Calculated properties

With r²SCAN, we obtain for OsInGa2 (Pc) a magnetization M of 0.00 μB per atom.
With r²SCAN, we obtain for Be$_{6}$CN$_{3}$ (R$\bar{3}$m, no. 166) a magnetization M of 0.00 μB per atom.